Computed values

derived from HSE06, and from a hydrogen-like model (on r2SCAN+rVV10's band mass), and from the study of a defect (r2SCAN+rVV10, against HSE06's band edges) gives the Cu(Ge) defect in hexagonal Bi2Ge2Te5 a formation energy of ionized Cu at the VBM of 0.58 eV.